Simulation summary

1. Si_2O≡Si dangling bond near the Si(001)/Al2O3 interface, depth 0.6 Å in the Si, lower (001) face against Al2O3, interface 2: HSE (remark: one site in one model) total spin magnetic moment (q = -1) 0.00 μ_B, closest-neighbor bond length of the Si atom, to O, charge state -1 1.956 Å, partial charge of the silicon atom from intrinsic atomic orbitals, charge state -1 0.13 e
2. oxygen vacancy near the a-HfO2/a-InGaZn4O7 interface, at a depth of 5.1 Å in amorphous InGaZn4O7 from interface 2, with 2 Ga and 2 Zn nearest neighbors: HSE (remark: one site in one model) total spin magnetic moment (q = 0) 0.00 μ_B, shortest Ga-Zn internuclear distance across the vacancy with the defect in charge state 0 2.70 Å
3. an S vacancy near the interface of amorphous Al2O3 on monolayer MoS2, 1.5 Å into the monolayer MoS2 from interface 2, at a site bonded to 3 Mo: HSE06+D3(BJ) (remark: one site in one model) total spin magnetic moment (q = -2) 2 μ_B, shortest Mo···Mo separation across the vacancy, charge state -2 3.16 Å, Hirshfeld spin on the main spin-bearing atom, Mo, q = -2 0.69 μ_B
4. free-standing graphene with a six-atom hole (one ring), in a periodic sheet of 66 atoms: r2SCAN+rVV10 total spin magnetic moment 0.00 μ_B, size of the largest atomic moment that opposes the main one (in its PAW sphere) 0.58 μB, size of the largest atomic moment (in its PAW sphere) 0.58 μB, radius of the widest straight channel through the sheet (to the nuclei) 2.92 Å, out-of-plane buckling 0.00 Å, largest displacement of an atom as the defect relaxes 0.09 Å
5. Cl on S's site beside a vacancy of S across the layer in free-standing monolayer 2H-WS2: HSE (remark: the spin is unsure; such sites, shapes and spins missed their lab check) total spin moment, charge state -1 2 μ_B
6. oxygen vacancy near the a-Al2O3/a-In3GaZn2O8 interface, 4.2 Å from interface 1 in a-Al2O3, coordinated by 3 Al: HSE (remark: one site in one model) total spin magnetic moment (q = +2) 0.00 μ_B, shortest Al···Al separation across the vacancy, charge state +2 3.13 Å
7. O vacancy with added N near the amorphous SiO2/amorphous InGaZnO4 interface (model 2), depth in a-SiO2 = 0.5 Å, relative to interface 2: HSE (remark: one site in one model) total spin magnetic moment (q = +1) 0.00 μ_B, closest-neighbor bond length of the N atom, to O, charge state +1 1.531 Å, partial charge of the nitrogen atom from intrinsic atomic orbitals, charge state +1 -0.92 e
8. Si3N4/Si(111) interface with a nearby nitrogen vacancy, 3.6 Å from interface 2 in a-Si3N4, coordinated by 3 Si: HSE (remark: one site in one model) total spin magnetic moment (q = +3) 0.00 μ_B, shortest Si···Si separation across the vacancy, charge state +3 2.96 Å
9. near-interface Al_In plus H in an a-HfO2/a-In3GaZn2O8 stack, depth in a-In3GaZn2O8 = 1.5 Å, relative to interface 1: HSE (remark: one site in one model) total spin magnetic moment (q = -1) 0.00 μ_B
10. N_Mo in free-standing monolayer MoSi2N4: HSE (remark: such sites, shapes and spins missed their lab check) total spin moment, charge state +1 0.0 μ_B, total spin moment, charge state 0 1 μ_B, total spin moment, charge state -1 0.0 μ_B, total spin moment, charge state -2 1 μ_B
11. N vacancy near the interface of Si3N4 on the polar faces of GaN, d = 6.0 Å from interface 2 into GaN, (000-1) N-face of GaN abutting Si3N4, NN: 4 Ga: HSE (remark: one site in one model) total spin magnetic moment (q = +1) 0.00 μ_B, shortest Ga···Ga separation across the vacancy, charge state +1 3.10 Å
12. Cr adsorbed on free-standing single-layer 2H-MoTe2: HSE (remark: the same atoms are lower as another defect; such sites, shapes and spins missed their lab check) total spin moment, charge state +1 5 μ_B, distance from Cr to the nearest Te atom, charge state q = +1 2.76 Å, perpendicular height of the Cr atom above the sheet's outermost atomic plane for q = +1 1.78 Å, Cr Bader charge, charge state +1 0.71 e, distance from Cr to the nearest Te atom, charge state q = 0 2.78 Å, perpendicular height of the Cr atom above the sheet's outermost atomic plane for q = 0 1.83 Å